DFT results

Crystal & System & Theory & Remark & Result \\
\hline
Cl-doped MgZnO2 (Pmc2₁), 3.12% Cl_O, 1.3×10²¹ cm⁻³ & ordered alloy, periodic array of neutral dopants, site beside 2 Mg and 2 Zn, at the undoped r2SCAN lattice, site symmetry m, no spin-orbit coupling & TASK on r²SCAN geometries & the same calculation in HSE06 missed its lab check; another form is close in energy, and other methods may prefer it & Fermi level above the valence band edge 4.767 eV; rise of the absorption edge 1.000 eV; optical effective mass of the electrons 0.521 m_e; unscreened plasma energy 1.87 eV \\
Br-doped In2O3 (Ia-3, 4.8×10²⁰ cm⁻³, 1.04% of O sites substituted) & periodic dopants in the neutral charge state, lattice vectors of the r2SCAN-relaxed undoped host, spin-orbit effects omitted & r2SCAN meta-GGA & the same calculation in HSE06 missed its lab check & Fermi level above the valence band edge 2.495 eV; rise of the absorption edge 0.857 eV; optical effective mass of the electrons 0.330 m_e; unscreened plasma energy 1.41 eV \\
InGaZnO4 (R3m) with [Zr_In] = 4.9×10²⁰ cm⁻³ (4% of all In sites) & Ga and Zn on separate crystal planes, periodically arranged neutral dopants, cell fixed to the undoped r2SCAN one, spin-orbit interaction omitted & r2SCAN meta-GGA & the same calculation in HSE06 missed its lab check & Fermi level above the valence band edge 2.551 eV; rise of the absorption edge 0.809 eV; optical effective mass of the electrons 0.357 m_e; unscreened plasma energy 1.38 eV \\
Bi-substituted ZnO (P63mc, Zn-site dopant fraction 1.39%, dopant density 5.9×10²⁰ cm⁻³) & periodic dopants in the neutral charge state, lattice vectors of the r2SCAN-relaxed undoped host, spin-orbit effects omitted & r2SCAN meta-GGA & the same calculation in HSE06 missed its lab check & Fermi level above the valence band edge 2.161 eV; rise of the absorption edge 1.016 eV; optical effective mass of the electrons 0.419 m_e; unscreened plasma energy 1.39 eV \\
cubic BN (F-43m) with Ge on 6.25% of the B sites (5.3×10²¹ cm⁻³) & periodic array of neutral dopants, at the undoped r2SCAN lattice, no spin-orbit coupling & HSE06 on r²SCAN geometries & this method missed its lab check; the Fermi level is uncertain & Fermi level above the valence band edge 6.588 eV \\
bulk InSb (F-43m) in which 6.25% of the indium sites are occupied by tin (impurity density 9.0×10²⁰ cm⁻³) & regular array of uncharged dopant atoms, r2SCAN+rVV10-optimized cell of the undoped host, spin-orbit effects omitted & TASK on r²SCAN geometries & the same calculation in HSE06 missed its lab check; the sampled k-points may miss some valleys & Fermi level above the valence band edge 1.294 eV; rise of the absorption edge 0.988 eV \\
Br-doped wurtzite CdSe (P6₃mc) with Br on 2.78% of the Se sites (4.9×10²⁰ cm⁻³) & regular array of uncharged dopant atoms, r2SCAN+rVV10-optimized cell of the undoped host, spin-orbit effects omitted & HSE06 on r²SCAN geometries & this method missed its lab check & Fermi level above the valence band edge 2.605 eV; rise of the absorption edge 1.205 eV; optical effective mass of the electrons 0.315 m_e; unscreened plasma energy 1.46 eV \\
heavily titanium-doped GaN (P63mc, 2.78% of the gallium replaced, 1.2×10²¹ dopant atoms/cm³) & neutral-dopant supercell, cell held at the pristine r2SCAN lattice, mirror-only site symmetry, spin-orbit coupling omitted & r2SCAN meta-GGA & the same calculation in HSE06 missed its lab check; another form is close in energy, and other methods may prefer it; dopant states pin the Fermi level, so the carrier count is an estimate & Fermi level above the valence band edge 2.950 eV; rise of the absorption edge 0.680 eV \\
bulk ZnTe (F-43m) in which 3.12% of the zinc sites are occupied by aluminum (impurity density 5.6×10²⁰ cm⁻³) & regular array of uncharged dopant atoms, r2SCAN+rVV10-optimized cell of the undoped host, spin-orbit effects omitted & LAK on r²SCAN geometries & the same calculation in HSE06 missed its lab check; the sampled k-points may miss some valleys & Fermi level above the valence band edge 2.598 eV; rise of the absorption edge 0.509 eV; optical effective mass of the electrons 0.260 m_e; unscreened plasma energy 1.72 eV \\
tungsten-doped cubic-phase SrTiO3 (Pm-3m) (W on 3.7% of Ti sites, 6.2×10²⁰ W atoms per cm³) & periodic dopants in the neutral charge state, lattice vectors of the r2SCAN-relaxed undoped host, spin-orbit effects omitted & TASK on r²SCAN geometries & the same calculation in HSE06 missed its lab check & Fermi level above the valence band edge 2.925 eV \\
La_Sr-doped cubic SrTiO3 (Pm-3m) at 12.5% Sr-site occupancy (2.1×10^21 cm^-3) & periodic dopants in the neutral charge state, lattice vectors of the r2SCAN-relaxed undoped host, spin-orbit effects omitted & LAK on r²SCAN geometries & the same calculation in HSE06 missed its lab check; forms that distort the whole host were lower & Fermi level above the valence band edge 2.933 eV; optical effective mass of the electrons 0.846 m_e; unscreened plasma energy 1.85 eV \\
anatase TiO2:Sb (I41/amd) with Sb_Ti on 1.56% of Ti sites, 4.6×10²⁰ cm⁻³ & periodic dopants in the neutral charge state, lattice vectors of the r2SCAN-relaxed undoped host, spin-orbit effects omitted & r2SCAN meta-GGA & the same calculation in HSE06 missed its lab check & Fermi level above the valence band edge 2.810 eV; optical effective mass of the electrons 0.788 m_e; unscreened plasma energy 0.894 eV \\